Computed values

rev-vdW-DF2 gives the reaction CH2C(O)O* + O* → CHC(O)O* + OH* on Rh(100) (remark: this method missed its lab check) an activation energy Ea (reference: reactants adsorbed separately) of 1.29 eV.